Computed values

Compound	Symmetry	System	Functional	Barrier for electrons from InP by HSE06 [eV]	Barrier for holes from InP by HSE06 [eV]	Limiting barrier from InP by HSE06 at the most stable face [eV]
(111)-oriented ScY₃O₆ surface	Ia3̄	against: InP	band alignment (HSE06, as a correction to r2SCAN)	2.69	1.31	1.31